HSE predicts that the (001) facet of Pd₈Zn₂As in Immm, no. 71 (13.2-Å-thick slab) (remark: doubtful: it includes the strain energy of another functional's geometry) has an E_surf of 1.3 J/m2.
SevenNet-l3i5 (machine-learned potential) predicts that RbK₂SnSb₃ in Cm, no. 8 (remark: without LO-TO splitting) has an ω_max(Γ) of 126 cm-1.
HISS gives the (001) facet of orthorhombic antiperovskite Ba₃SiO (3.7-Å-thick slab) an electron affinity of 1.8 eV.
MACE-MPA-0 (machine-learned potential) predicts that LaAu₂ZnAl in F222, no. 22 has a second-order elastic constant C44 of 26.79 GPa, a VRH Poisson's ratio of 0.408, a longitudinal wave velocity of the polycrystalline aggregate of 3.216 km s⁻¹, a shear sound speed (polycrystalline) of 1.267 km s⁻¹ and a Debye temperature from elastic constants of 154.0 K.